Calculated properties

Compound & Space group & Case & Method & E$_{form}$ [eV per atom] & experiment \\
\hline
LaCaB$_{8}$ & Cmmm & - & DFT (PBE) & -0.5 & - \\
MnO$_{2}$ & Pa$\bar{3}$ & - & r2SCAN+U & -1.7 & MnO2 (Braunstein): formation enthalpy -1.8 eV/atom (298 K) \\
RuCrCl$_{6}$ & C2 & - & r2SCAN+U+rVV10 & -1.1 & - \\
Co$_{6}$HfYB$_{4}$ & P6/mmm & treated as non-magnetic & r2SCAN meta-GGA & -0.4 & - \\
MnLi$_{3}$O$_{4}$ & Pmn2$_{1}$ & - & r2SCAN meta-GGA & -2.1 & - \\
Cs2InPb4 & I422 & - & r2SCAN meta-GGA & -0.3 & - \\
AuAg$_{2}$SbS$_{3}$ & Cc & - & r2SCAN+rVV10 & -0.2 & - \\
ScNi$_{2}$SbO$_{6}$ & R3 & - & r2SCAN+U & -2.1 & - \\
BiLa$_{2}$O$_{3}$Br$_{3}$ & Cmme & - & r2SCAN meta-GGA & -2.6 & - \\
CaSrSeS & P4/mmm & - & vdW-DF-cx & -2.2 & - \\
Os$_{4}$LaSb$_{12}$ & Im$\bar{3}$ & - & r2SCAN meta-GGA & -0.3 & - \\
TaO2Cl2 & P-1 & - & r2SCAN+rVV10 & -2.2 & - \\
Pd$_{2}$V & Immm & - & DFT (PBE) & -0.3 & - \\
SnMn$_{3}$Rb$_{2}$As$_{4}$ & Cm & - & r2SCAN+rVV10 & -0.5 & - \\
ZrMnNa$_{2}$Se$_{4}$ & I$\bar{4}$ & - & r2SCAN meta-GGA & -1.3 & - \\
NaCuHfSe3 & Pnma & - & r2SCAN+rVV10 & -1.2 & - \\
SrLi$_{4}$N$_{2}$ & I4$_{1}$/amd & - & HSE06 hybrid DFT & -0.4 & - \\
Be$_{11}$C$_{4}$N$_{2}$ & C2/m & - & r2SCAN meta-GGA & -0.5 & - \\
MnSm$_{3}$PO$_{3}$Te & P4/nmm & - & r2SCAN meta-GGA & -2.8 & - \\
As2SeS2 & Cc & - & r2SCAN+rVV10 & -0.1 & - \\
CaMn2N2 & P-3m1 & - & r2SCAN meta-GGA & -0.7 & - \\
Hf5Ir3 & P63/mcm & - & r2SCAN meta-GGA & -0.9 & - \\
WHf$_{3}$N$_{3}$ & P4/nmm & - & r2SCAN meta-GGA & -1.6 & - \\
RhPb$_{2}$CsO$_{6}$ & P$\bar{3}$1m & - & r2SCAN+rVV10 & -1.2 & - \\